formula, system, functional, d_min(Co_ads-Y_surf) [Å], d_min(C_ads-Y_surf) [Å], d_min(O_ads-Y_surf) [Å], d_min(C_ads-O_surf) [Å], maximum change in Co–C bond length upon adsorption [Å], maximum change in C–O bond length upon adsorption [Å]
CoCp(CO)2 adsorbed on bare bixbyite Y2O3(111), "coverage 0.52 per nm², intact", r2SCAN+rVV10, 2.95, 2.77, 2.35, 1.36, 0.167, 0.100